Sn$_{2}$S$_{3}$(001) [Pnma] with a WC(10-11) [P-6m2] overlayer by r²SCAN+rVV10 -> minimum atom–atom distance between film and substrate 2.33 Å, interface dipole (ID) -1.02 eV
ZnSiO$_{3}$(110) [C2/c]/ZrO$_{2}$(111) [Fm-3m] heterointerface by r²SCAN+rVV10 with HSE06 band edges -> valence band step from the substrate to the film -1.02 eV, conduction band step from the substrate to the film -0.46 eV
GaAs$_{1-x}$P$_{x}$ (x = 0.3125)/In$_{x}$Ga$_{1-x}$As (x = 0.3125) heterojunction, (001) orientation, at the in-plane lattice constant of GaAs by HSE06 with spin–orbit coupling -> conduction band step from the first layer to the second layer -0.455 eV, valence band step from the second layer to the first layer -0.217 eV, calculated bandgap of the first layer 1.550 eV, calculated bandgap of the second layer 0.878 eV
C(111) [Fd-3m] with a Sc$_{2}$Si$_{2}$O$_{7}$(110) [C2/m] overlayer by r²SCAN+rVV10 -> minimum atom–atom distance between film and substrate 1.44 Å
Al$_{x}$Ga$_{1-x}$P (x = 0.6875)/In$_{x}$Al$_{1-x}$P (x = 0.25) heterojunction, (001) orientation, at the in-plane lattice constant of Al$_{0.6875}$Ga$_{0.3125}$P by HSE06 with spin–orbit coupling -> conduction band step from the first layer to the second layer -0.095 eV, valence band step from the second layer to the first layer -0.091 eV, calculated bandgap of the first layer 2.237 eV, calculated bandgap of the second layer 2.051 eV
VSi$_{2}$ deposited on Si(001), with segregated Sb by DFT-r2SCAN -> interface energy per unit area 1.73 J m⁻²
ZrO$_{2}$(101) [P4$_{2}$/nmc] with a Rh(111) [Fm-3m] overlayer by r²SCAN+rVV10 -> minimum atom–atom distance between film and substrate 2.06 Å, interface dipole (ID) 0.27 eV
Pnma SrTa2O6(100) on P-4m2 Ga2AsP(100) [zincblende (110)] by r²SCAN+rVV10 with HSE06 band edges -> valence band step from the substrate to the film -4.52 eV, conduction band step from the substrate to the film -1.47 eV
Si$_{3}$Ge(112) [P-4m2] [diamond structure (110)] with a SrNbO$_{3}$(100) [Pnma] overlayer by r²SCAN+rVV10 (remark: this method failed a lab check: work of separation) -> W$_{sep}$ 2.09 J m⁻²
a-Al$_{0.6}$Ta$_{0.4}$O$_{1.9}$/single-layer WSe$_{2}$ insulator-semiconductor interface by dielectric-dependent PBE0 (remark: a learned potential made the glass; this method failed its lab check) -> calculated dielectric film band gap (E$_{g}$) 6.488 eV
As$_{2}$Te$_{3}$(100) [C2/m] with an ErAs(100) [Fm-3m] overlayer by r²SCAN+rVV10 -> minimum atom–atom distance between film and substrate 3.05 Å, interface dipole (ID) -0.17 eV
Sr$_{2}$Ge(001) [Pnma]/Ba$_{2}$NF(10-14) [R-3m] heterointerface by r²SCAN+rVV10 with HSE06 band edges -> valence band step from the substrate to the film 1.44 eV, conduction band step from the substrate to the film 0.39 eV